Calculated properties

## dissociation of adsorbed N2H4 into 2 adsorbed NH2 on Mo(110) at a Cl precoverage of 8.9 nm⁻², supercell area of 1.12 nm²
harmonic transition-state theory on optB88-vdW//rev-vdW-DF2 results
remark: the same calculation in rev-vdW-DF2 missed its lab check on clean surfaces' barriers; the layer rearranges into a higher form than its reference, and a lower one may exist
log10 of the forward rate constant in s⁻¹ (200 °C): 6.8
log10 of the forward rate constant in s⁻¹ (300 °C): 8.0
log10 of the forward rate constant in s⁻¹ (400 °C): 8.8
log10 of the backward rate constant in s⁻¹ (300 °C, per site at unit coverages): -8.1

## the reaction Ru(chd)(CO)3* + O* → Ru(CO)3* + cyclo[CH(O)CH2CH2CHCHCH]* on Ru(0001) precovered with 7.5 O per nm², 1.59 nm² cell, chd: 1,3-cyclohexadiene
harmonic transition-state theory on rev-vdW-DF2 results
remark: this method missed its lab check on clean surfaces' barriers; the barrier may be too high, as the path starts above the reactants' lowest state; only an estimate, as no saddle converged; may be too fast, as any rise to the separated fragments isn't counted
log10 of the forward rate constant in s⁻¹ (200 °C, per site at unit coverages): -22.2
log10 of the forward rate constant in s⁻¹ (300 °C, per site at unit coverages): -15.6
log10 of the forward rate constant in s⁻¹ (400 °C, per site at unit coverages): -10.9

## reaction Rh(EtCp)(CO)2* + O* → Rh(CO)2* + cyclo[C(CH2CH3)(O)CHCHCHCH]* on Rh(111)
harmonic transition-state theory on optB88-vdW//rev-vdW-DF2 results
remark: the same calculation in rev-vdW-DF2 missed its lab check on barriers; the saddle is only one stage's, and another may be higher; DFT didn't follow the whole path
log10 of the forward rate constant in s⁻¹ (200 °C, per site at unit coverages): -7.3
log10 of the forward rate constant in s⁻¹ (300 °C, per site at unit coverages): -4.0
log10 of the forward rate constant in s⁻¹ (400 °C, per site at unit coverages): -1.7
log10 of the backward rate constant in s⁻¹ (300 °C, per site at unit coverages): 0.5